DFT results

According to ωB97X-D3(BJ), the ScBr3···PH3 precursor complex on the gas-phase protolysis pathway to Sc(PH2)Br2 + HBr (singlet) has a r_H–Br (bond formed during the reaction) of 4.03 Å and a Mayer bond order (MBO) of the H–Br bond created during the reaction of 0.00.